TiAl3 (titanium trialuminide) (#139), Ar bound to the Ti vacancy, Ar at a site neighboring 12 Al by PBEsol on rescaled r²SCAN geometries (remark: not checked against measurements; the lowest interstitial has a host atom off its site, which may take a high barrier to reach; in the undisturbed crystal it would dissolve less, bind to vacancies much more strongly and perhaps move faster) → ZPE-uncorrected E_bind(Ar_i–vacancy) with attraction taken as positive 3.70 eV, Ar–vacancy binding energy (relative to interstitial Ar, positive for attraction, with r2SCAN ZPE correction) 3.69 eV
Ti2N (dititanium nitride) (#136), Ar bound to the Ti vacancy, Ar coordinated by 4 N and 5 Ti by r²SCAN+rVV10 on rescaled r²SCAN geometries (remark: not checked against measurements) → ZPE-uncorrected E_bind(Ar_i–vacancy) with attraction taken as positive 3.71 eV, Ar–vacancy binding energy (relative to interstitial Ar, positive for attraction, with r2SCAN ZPE correction) 3.72 eV
TiSi (titanium monosilicide) (#62), Ar bound to the Si vacancy, Ar coordinated by 5 Ti and 2 Si by PBEsol on rescaled r²SCAN geometries (remark: not checked against measurements; the small cell strains the interstitial, raising its energy) → ZPE-uncorrected E_bind(Ar_i–vacancy) with attraction taken as positive 5.77 eV, Ar–vacancy binding energy (relative to interstitial Ar, positive for attraction, with r2SCAN ZPE correction) 5.78 eV